DFT results

DFT-r2SCAN run on Sr3Ir4Ga4 (space group I-43m) finished: bare plasma frequency ωpl = 2.37 eV, RMS Fermi velocity = 3.09 ×10⁵ m/s, ρ0λ product = 29.4 ×10⁻¹⁶ Ω m²
r2SCAN+U run on Rb3V3O8 (space group P-3m1) finished: net spin moment = 0.0 Bohr magnetons per atom
r2SCAN+rVV10 run on Nb4SiTe4 (space group Pbam) finished: distance between nearest silicon atoms = 2.42 Å, NN Nb–Si separation = 2.60 Å, NN Nb–Te separation = 2.83 Å
r2SCAN shifted to the HSE06 gap run on In3AuO6 (space group P-1) finished: real part of the refractive index at 589 nm with the electric field 32° off the a axis = 2.10, index of refraction at 589 nm for light polarized 20° from the c-axis = 2.41, RI at 589 nm (vibration direction 8° from b) = 2.51